Simulation summary

Within hybrid DFT (HSE06), iron replacing magnesium (Fe_Mg) in a-Ca10Mg10Si20O60 (site average) (remark: this method failed its lab check; a learned potential made the glass; HSE06 spreads holes too much in silica; only 2 of 6 sites gave a value) is found to have an Anderson effective correlation energy U for the +1 charge state of 2.40 eV. Within DFT (r2SCAN), amorphous Ni44P25Pt16Au15 (remark: a learned potential made the glass) is found to have a Kubo–Greenwood electrical resistivity at room temperature of 173 micro-ohm cm. A platinum interstitial (Pt_i) in a-La18.18Si18.18O63.64 (site average) was studied in hybrid DFT (HSE06) (remark: this method missed its lab check; a learned potential made the glass), where its unrelaxed charge transition level from E_VBM, +1 → +2 in the +1 geometry equals 0.68 eV, its Ec − E_vert(+1→+2) equals 5.15 eV, its unrelaxed charge transition level from E_VBM, +1 → 0 in the +1 geometry equals 4.39 eV, its Ec − E_vert(+1→0) equals 1.44 eV, its unrelaxed charge transition level from E_VBM, 0 → +1 in the 0 geometry equals 0.64 eV and its Ec − E_vert(0→+1) equals 5.19 eV. Within r2SCAN+rVV10, a-Si0.53Mg0.47O0.718N0.541 (remark: a learned potential made the glass) is found to have an electronic dielectric constant εel of 3.18 and a static dielectric constant of 8.98. Within r2SCAN+rVV10, amorphous Sn64Zn25Ge11 oxide (remark: a learned potential made the glass) is found to have an electronic dielectric constant εel of 4.20 and a static dielectric constant of 14.4. Within r2SCAN+rVV10, a-Sb45Ag5Se50 (remark: a learned potential made the glass) is found to have an electronic dielectric constant εel of 13.6 and a static dielectric constant of 32.5. Within r2SCAN+rVV10, a-Sb12Ge11As6Te71 (remark: a learned potential made the glass) is found to have a mass density (ρ) of 5.66 g/cm^3. Co61B34Fe5 metallic glass was studied in DFT (r2SCAN) (remark: a learned potential made the glass; this method failed its lab check), where its κph at room temperature equals 0.90 W/m-K. amorphous 72.6SiO2–27.4Al2O3 (mol%) was studied in r2SCAN+rVV10 (remark: a learned potential made the glass; this method failed its lab check; its conductivities tend to be low), where its harmonic (Allen-Feldman) thermal conductivity at 600 K equals 1.20 W/m-K. Within DFT (r2SCAN), amorphous Hf85Y15 oxide (remark: a learned potential made the glass) is found to have a static dielectric constant of 19.229. amorphous 85.1SiO2–14.9Al2O3 (mol%) was studied in r2SCAN+rVV10 (remark: a learned potential made the glass; the cells have voids), where its mass density (ρ) equals 2.33 g/cm^3. Within r2SCAN with HSE06's shift, amorphous 43.9Al2O3–31.7ZrO2–15.8HfO2–8.6SiO2 (mol%) (remark: a learned potential made the glass) is found to have a calculated Tauc optical gap of 5.618 eV and a n(633 nm) of 1.852.